| formula | space group | system | method | calculated band gap [eV] |
|---|---|---|---|---|
| Ni-Pt-Al compound NiPtAl2 | P4/mmm, #123 | +4.5% shear strain between [100] and [001] | HSE | 0.00 |
| Ru2CuAl6 | C2/c | - | r2SCAN+SOC | 0.00 |
| Mn6B2Si | Immm | - | v2-sregTM | 0.00 |
| Pb5HgSSe5 | R3 | - | GLLB-SC | 1.19 |
| C18H10Te4 | P-1, #2 | - | GGA-PBEsol | 0.00 |
| ordered In0.875Ga0.125Se0.5S0.5 | P3m1, #156 | -1.5% biaxial strain in the (0001) plane | HSE06+D3(BJ) | 1.66 |
| CaMgLa2O5 | Immm | - | r²SCAN | 3.15 |
| lithium mercury aluminum selenide (LiHg2AlSe4) | I-4, #82 | - | HSE | 1.86 |